First-principles data

Ba<sub>3</sub>Sr (space group Fm-3m, No. 225) | WC | computed E<sub>g</sub> 0.0 eV
SnSi3Ge4 (space group P3m1), Bi substituting for Sn, 1 in 4 | DFT-PBE | density of states within about 0.4 eV of the Fermi energy 0.149 states/eV per atom
rock-salt PbSe (001), film thickness 9.1 Å | HSE06@PBE | E<sub>vac</sub> − E<sub>CBM</sub> 3.6 eV; vs measured: PbSe (Fm-3m): electron affinity = 4.2 eV
GaAlB4N6 (space group P3m1) | DFT (r2SCAN) | computed largest gap near E<sub>F</sub> 3.693 eV | computed E<sub>gap</sub> (HOMO-LUMO) 3.693 eV
Mo<sub>2</sub>S<sub>3</sub>Se (space group P-3m1, No. 164), neutral Se on the S site (Se<sub>S</sub>) (site 2 of 3), 36-atom supercell, referenced to the pure elements | PBE+D3(BJ) | E<sub>form</sub> 0.5 eV
CoAg (11-20) (space group R-3m, No. 166), film thickness 5.3 Å | DFT-PBEsol | density of states within about 0.2 eV of the Fermi energy 1.169 states/eV per atom | spin polarisation near the Fermi level -69.73 % | largest atomic spin magnetic moment 1.878 μB
PdSn (001) (space group Pnma, No. 62), film thickness 9.4 Å | DFT-PBEsol | density of states within about 0.2 eV of the Fermi energy 0.541 states/eV per atom
MgAl (space group R-3m, No. 166) | DFT-PBE | lattice parameter a 3.054 Å | lattice parameter c 14.51 Å